Computed values

compound & space group & case & method & remark & result \\
\hline
Y3IrO6 & R-3 & Hf on Y's site, in the growth that favours it most & r2SCAN with HSE06 band edges & further charges may be stable & ΔE_f(q = +1) with the Fermi energy at the VBM 0.24 eV \\
BaWO4-II & - & K-on-Ba substitution (K_Ba), site 4e at 0.5 0.56 0.85, in the growth that favours it most & r2SCAN with HSE06 band edges & - & formation energy for E_F in the middle of the band gap 0.17 eV \\